MgSnP2 (Pca2_1) / HSE06 / computed lowest direct bandgap: 2.16 eV / computed band-gap energy (incl. SOC): 2.14 eV
Ca4AgO5 (C2/m), double counting: following, bands: r2scan, kelvin: 600 / r²SCAN+DMFT at 600 K / magnetic-ion share of the DOS at whichever edge of that gap has the smaller share: 31 %
Zr5P10O28F14 (C2/m) / r²SCAN+rVV10 / mean atomic volume: 13.5 Å³/atom
Zr3O (C2/m) / r²SCAN / enthalpy of formation: -1.41 eV per atom